monoclinic KFeSe2 [C2/c] by r2SCAN+rVV10 -> density 3.88 g/cm³, formation energy with respect to competing phases -53 meV atom⁻¹, energy of cohesion 3.72 eV per atom